| formula | symmetry | system | method | remark | specific surface energy [J/m²] |
|---|---|---|---|---|---|
| Pu2Al3Si4 | Cmce | (021) surface | DFT-r2SCAN | - | 1.15 |
| monoclinic Pb₂Cd₂As₃P | No. 5 | (311̄) facet | r2SCAN+rVV10 | - | 0.51 |
| orthorhombic Ga₈Ag₃Y₃ | No. 71 | (100) facet | DFT-PBEsol | - | 1.19 |
| hexagonal AlNiSc | No. 189 | (101̄1) facet, non-spin-polarized | DFT-r2SCAN | - | 1.77 |
| triclinic Au₃AlN₂₀O₅₆ | No. 2 | (1̄11) facet | r2SCAN+rVV10 | - | 0.26 |
| monoclinic RuGe₂ | No. 12 | (201̄) facet | RPBE | - | 0.79 |
| trigonal AlSiCN | No. 156 | (101̄1) facet | r2SCAN+rVV10 | may be polar | 3.48 |
| orthorhombic VCaO₃ | - | (021) facet | DFT-r2SCAN | perhaps lowered by a distortion | 1.08 |